r²SCAN gives a Zn atom (bonded to 4 O; 2.66 Å from the defect) at interstitial H (charge -1; as H on metal; nearest metals Ga at 1.6 Å, In at 2.3 Å, Zn at 2.7 Å, Ga at 3.0 Å and Ga at 3.0 Å) in low-density amorphous InGaZnO$_{4}$ (4.75 g/cm³) (remark: not checked against measurements; a learned potential made the glass; usually not the lowest form at this charge; includes a lasting rearrangement of the glass; without the cell's charged background, about 0.2 eV higher per unit of positive charge; with the core hole its sign may differ) an initial-state Zn 1s core-level shift (CLS) from the mean Zn binding energy in the defect-free film of -0.19 eV and an initial-state Zn 1s core-level binding energy shift relative to the same atom in the defect-free structure of -0.27 eV.